DFT results

| compound | symmetry | theory | result |
|---|---|---|---|
| Hf$_{2}$Mn$_{3}$Co | No. 194 | r2SCAN | calculated band gap 0.00 eV |
| Al$_{2}$WO$_{5}$ | No. 2 | r2SCAN | formation energy -2.79 eV per atom |